DFT results

We ran r2SCAN on NdBi2O4I (space group P4/mmm) (remark: 4f levels left out) and found that its computed band gap is 1.63 eV.
When Rb2TeSe4 (space group C2/m) is calculated with r2SCAN+rVV10, the lowest optical vibration at Γ is 41 cm⁻¹ and the highest vibration at Γ, with the longitudinal shift is 256 cm⁻¹.
When MoMnGe (space group F-43m) is calculated with r2SCAN, the formation energy is 0.05 eV/atom.
When Mg4Cd2In2Te (space group P-3m1) is calculated with r2SCAN, for the best-conducting or the mean polarisation, the energy of the lowest plasmon for the best-conducting or the mean polarisation is 11.41 eV.